Computed values

When Mo<sub>2</sub>MnFe (P4/mmm) is calculated with MACE-MPA-0 (machine-learned potential), the elastic constant C<sub>44</sub> is 88.47 GPa and the Poisson's ratio ν<sub>H</sub> in the Hill approximation is 0.369.